{"formula": "(100)-oriented LaNiAs2 surface", "sg": "P4/nmm", "case": "5.9 Å film", "xc": "PET-OMat-S (machine-learned potential)", "surface energy [J/m²]": 0.86}